Calculated properties

monoclinic C3Nb2Ta in C2/m, Si_{C} (site 1 of 2), 1 of 18 replaced
functional: r2SCAN
unit cell dimension a: 5.529 angstrom
cell length b: 9.585 angstrom
unit cell dimension c: 5.529 angstrom
avg. dopant–NN distance (6 neighbors): 2.418 angstrom
relative variation of the volume per atom: 2.800 %

cubic RuTa15 in Pm-3m, neutral O_{i}, calculated in a cell of 32 atoms
functional: r2SCAN
density of states N(E) averaged over approximately EF ± 0.4 eV: 0.970 states/eV per atom

InVO4 in Cmcm, Pd substituting for V, 1 in 6
functional: HSE06
calculated largest energy gap near the Fermi level: 1.937 eV
calculated energy gap between occupied and unoccupied states: 1.937 eV
net spin magnetic moment per cell: 1 μB
maximum local spin moment: 0.387 μB

orthorhombic AgCd2CuTi8 in Pmm2
functional: PBEsol
calculated bandgap energy: 0.00 eV

tetragonal GaI5Rb4 in I4, (100) slab, 11.2 Å thick
functional: r2SCAN
E_surf: 0.12 J m-2

tetragonal Sb3Sc2Y in I4/mmm, (100) slab, 4.2 Å thick
functional: r2SCAN
ionization potential: 4.65 eV

Au5Ni, film with its surfaces parallel to the (100) planes, ~13 Å thick ({100} of the parent tetragonal lattice)
functional: r2SCAN
calculated bandgap energy: 0.00 eV

trigonal CoCuPdSn in P3m1, (11-20) slab, 7.8 Å thick
functional: r2SCAN
magnetic moment: 0.47 Bohr magnetons per atom

monoclinic S2SeSiY4 in P2/m, Hf_{Y} (next to 3 S, 1 Se and 2 Si), 1 of 16 replaced
functional: r2SCAN
density of states N(E) averaged over approximately EF ± 0.4 eV: 0.333 states/eV per atom

trigonal Al3As4Ga in P3m1, neutral Ga_{As} (site 4 of 4), 32-atom host supercell, chemical potentials taken from the elemental phases
functional: HSE06
remark: doubtful: it includes the strain energy of another functional's geometry
formation enthalpy: 3.42 eV

tetragonal BaBiFS2 in P4/nmm
functional: LDA
average electron effective mass: 0.17 m₀

tetragonal Li8N2Te in I41md, P_{N}, 1 of 8 replaced
functional: SevenNet-0 (machine-learned potential)
substitutional energy: -0.03 eV